monoclinic P21/c ZrO2 with 12.5% of the cation sites substituted by Nb and 3.12% left vacant for charge compensation, stress-free, Zr27Nb4O64 SQS supercell, one configuration by hybrid DFT (HSE06) (remark: not checked against measurements) -> theoretical band gap (counting any defect levels) 4.71 eV
cation-deficient wurtzite Zn0.67Mg0.33O with 6.25% of cation sites vacant to compensate Y on 12.5% of cation sites, stress-free, Zn23Mg16Y6O48 SQS supercell, one configuration by hybrid DFT (HSE06) (remark: this method missed its lab check) -> theoretical band gap (counting any defect levels) 3.31 eV
GaN (wurtzite), Sc content 33.3% of cation sites, σ = 0, Ga32Sc16N48 SQS (one configuration), homogeneous P reversal, wurtzite → h-BN-like → inverted wurtzite by HSE06 on r2SCAN+rVV10 geometries -> theoretical band gap (at the transition state) 2.87 eV
layered hexagonal (held flat) GaN with Y on 4.17% of the cation sites, stress-free, one quasi-random Ga46Y2N48 cell by DFT (LDA) (remark: the same calculation in HSE06 missed its lab check) -> theoretical band gap (counting any defect levels) 1.62 eV